Within transition-state theory on optB88-vdW//r²SCAN+rVV10, the reaction Si2Cl6 → Si(SiCl3)Cl2* + Cl* at a full inhibitor layer of butanethiol (bound by BuSH → C4H9S* + ½ H2; 6.1 per nm²), less one molecule per cell, on clean copper (111) surface (A = 1.48 nm², P = 10 Pa) (remark: not checked against measurements; with estimated vibrations) is found to have a log10[k(400 °C)/s⁻¹] for the adsorbed precursor state reacting of 1.8.

The reaction O-H* + Ru(PhEt)(Et-chd) → O-Ru(PhEt)(Et-chd·H)* (Ru(PhEt)(Et-chd) = (1-ethyl-1,4-cyclohexadiene)(ethylbenzene)ruthenium) at a full inhibitor layer of trimethoxy(propyl)silane (bound by Si(nPr)(OMe)3 + H* → SiC5H13O2* + CH4O; 2.8 per nm²) on a-SiO2 slab with 4.1 surface OH per nm² (A = 1.45 nm², P = 10 Pa) was studied in transition-state theory on HSE06-D3(BJ)//r²SCAN+rVV10 (remark: not checked against measurements; a structure isn't fully relaxed; crowded by its periodic images; from a constrained structure, not a true saddle; one patch of a glass that a learned potential made; the slab has a lower form; with estimated vibrations), where its log10[k(250 °C)/s⁻¹] for the adsorbed precursor state reacting equals -48.4.

Within transition-state theory on rev-vdW-DF2//r²SCAN+rVV10, the reaction HfCp2Me2 → C12H15Hf* + H* (by C-H scission; HfCp2Me2 = bis(cyclopentadienyl)dimethylhafnium) on bare Ru(0001) (1.01 nm² cell, gas at 10 Pa) (remark: this method missed its lab check on sticking probabilities; a lower path may exist; with estimated vibrations) is found to have a log10[k(250 °C)/s⁻¹] for the adsorbed precursor state reacting of 7.2.

The reaction [C5H7O2]* + MoO2Cl2 → Cl* + [C5H7O2]MoO2Cl* at a full inhibitor layer of acetylacetone (enol) (bound by Hacac + OH* → C5H7O2* + H2O; 3.0 per nm²), less one molecule per cell, on hydroxylated monoclinic ZrO2(-111), with 4.5 bridging OH per nm² (1.33 nm² cell, gas at 10 Pa) was studied in transition-state theory on rev-vdW-DF2//r²SCAN+rVV10 (remark: not checked against measurements; the reference layer relaxed to a lower form; with estimated vibrations), where its log10[k(400 °C)/s⁻¹] for the adsorbed precursor state reacting equals 4.6.

Within transition-state theory on rev-vdW-DF2//r²SCAN+rVV10, the reaction [C2H5O]* + Mo(cht)(CO)3 → [C2H5O]Mo(cht)(CO)2* + CO (Mo(cht)(CO)3 = tricarbonyl(cycloheptatriene)molybdenum) at a full inhibitor layer of ethanol (bound by EtOH → C2H5O* + ½ H2; 5.9 per nm²) on bare Mo(110) (1.54 nm² cell, gas at 10 Pa) (remark: not checked against measurements; from a constrained structure, not a true saddle; the constraint may raise the top; with estimated vibrations) is found to have a log10[k(250 °C)/s⁻¹] for the adsorbed precursor state reacting of -13.7.

The reaction [S]* + Zr(NMe2)4 → NMe2* + [S]Zr(NMe2)3* (Zr(NMe2)4 = tetrakis(dimethylamido)zirconium) at a full inhibitor layer of butanethiol (bound by BuSH → C4H9* + S* + ½ H2; 2.7 per nm²) on clean tungsten (110) surface (A = 1.48 nm², P = 10 Pa) was studied in transition-state theory on optB88-vdW//r²SCAN+rVV10 (remark: not checked against measurements; from a constrained structure, not a true saddle; with estimated vibrations), where its log10[k(250 °C)/s⁻¹] for the adsorbed precursor state reacting equals 0.7.

The reaction Hf(MeCp)2Me2 → Hf(MeCp)2Me* + Me* (Hf(MeCp)2Me2 = dimethylbis(methylcyclopentadienyl)hafnium) on a-Al2O3 slab with 7.2 surface OH per nm² (A = 2.22 nm², P = 10 Pa) was studied in transition-state theory on HSE06-D3(BJ)//r²SCAN+rVV10 (remark: r2SCAN+rVV10 missed its lab check on sticking probabilities; a lower path may exist; includes a surface proton's move; one patch of a glass that a learned potential made; the slab has a lower form; with estimated vibrations), where its log10[k(250 °C)/s⁻¹] for the adsorbed precursor state reacting equals 0.6.

The reaction Cl* + Si2H6 → SiH3* + SiH3Cl on Si0.5Ge0.5(100)-(2×1) with the dangling bond of each dimer atom saturated by one Cl (A = 1.22 nm², P = 10 Pa) was studied in transition-state theory on optB88-vdW//r²SCAN+rVV10 (remark: r2SCAN+rVV10 missed its lab check on sticking probabilities; a lower, reacted state exists; one random arrangement of the alloy; with estimated vibrations), where its log10[k(250 °C)/s⁻¹] for the adsorbed precursor state reacting equals -5.1.